DFT results

When NbMoO2F4 (Imm2) is calculated with r2SCAN+U, the formation energy is -2.97 eV/atom.

We ran HSE06 hybrid DFT on γ-AgI and found that its formation energy is -0.42 eV/atom. Measurements on it find a formation enthalpy of -14.91 kcal/mol, or -0.3233 eV/atom (zinc blende (γ)).

When NiOsW (Ama2, orthorhombic) is calculated with r2SCAN meta-GGA, the formation energy is 0.01 eV/atom.

When Ca2FeO4Pd (I4/mmm, tetragonal) is calculated with r2SCAN meta-GGA, the formation energy is -2.11 eV/atom.

When B3Nb2 (P4/mbm, tetragonal) is calculated with DFT (PBE), the formation energy is 0.38 eV/atom.

When AsLiO2 (C2/c, monoclinic) is calculated with r2SCAN meta-GGA, the formation energy is -1.71 eV/atom.

When Ti3NbSn2B4 (P-6m2) is calculated with DFT (PBE), the formation energy is -0.72 eV/atom.

We ran HSE06 hybrid DFT on Ba2O2Pt (I4/m, tetragonal) and found that its formation energy is -1.58 eV/atom.

When Pd2Yb (Fd-3m, cubic) is calculated with r2SCAN meta-GGA, the formation energy is -0.79 eV/atom.

We ran r2SCAN meta-GGA on Cu3S2 (P-1, triclinic) and found that its formation energy is -0.19 eV/atom.

When Ba3Pb2O7 (Cmcm) is calculated with r2SCAN meta-GGA, the formation energy is -2.09 eV/atom.

When CGe3Ti2Zr3 (P63/mcm, hexagonal) is calculated with r2SCAN meta-GGA, the formation energy is -0.94 eV/atom.